## the reaction Mo(PhEt)* → Mo* + PhEt* on Mo(110), PhEt: ethylbenzene
RPBE//rev-vdW-DF2 results
energy barrier for the surface reaction from the adsorbed initial state: 0.46 eV

## the reaction Ru(CH3)(Cp)* → Ru(CH3)* + (Cp)* on Ru(0001)
optB88-vdW//rev-vdW-DF2 results
remark: the same calculation in rev-vdW-DF2 missed its lab check; DFT didn't follow the whole path
energy barrier for the surface reaction from the adsorbed initial state: 0.36 eV